DFT results

* MnCa$_{4}$O$_{5}$ (space group No. 12), (31$\bar{2}$) facet: r2SCAN+U VBM depth below vacuum 3.42 eV
* W$_{3}$Gd$_{2}$O$_{12}$ (space group No. 60), neutral oxygen vacancy: r2SCAN ΔM$_{tot}$ per vacancy 0.00 Bohr magnetons